First-principles data

Compound, Theory, Remark, Bond dissociation energy D_0 [eV]
Br atom loss from gaseous CBr2I to form CBrI, ωB97M-V//ωB97X-D3(BJ), not checked against measurements, 2.36